{"compound": "V2MoS6", "space_group": "P42/mnm", "system": "at 5 GPa", "method": "r2SCAN", "density of states N(E) averaged over approximately E_F ± 0.4 eV [states/eV per atom]": 0.660}
{"compound": "Mo3S8Ta", "space_group": "Imm2", "method": "GFN1-xTB (tight binding)", "remark": "doubtful: it relaxed to a cell whose proportions differ from the given one's by over 8%", "density of states N(E) averaged over approximately E_F ± 0.4 eV [states/eV per atom]": 0.338}
{"compound": "Cl12FeRb4Sb", "space_group": "P4/mmm", "system": "(001) plane strained biaxially by -1%", "method": "LDA", "density of states N(E) averaged over approximately E_F ± 0.4 eV [states/eV per atom]": 0.274, "spin polarisation in the vicinity of the Fermi level [%]": 14.84, "maximum spin magnetic moment on a single atom [Bohr magnetons]": 3.849}
{"compound": "CN3Ti8", "space_group": "C222", "system": "P = 4 GPa", "method": "PW91", "density of states N(E) averaged over approximately E_F ± 0.4 eV [states/eV per atom]": 0.509}